{"compound": "LiSmO2", "space_group": "P21/c", "method": "HSE", "remark": "4f levels left out", "calculated Eg (direct) [eV]": 5.53}
{"compound": "CoCsCl4", "space_group": "P4/mmm, no. 123", "method": "r2SCAN+U+rVV10", "maximum magnetic moment on an individual atom [Bohr magnetons]": 2.29, "μ0M [T]": 0.14, "absolute DOS spin polarization at EF [%]": 69, "energy by which FM order is favored over the best competing order [meV per magnetic atom]": 23}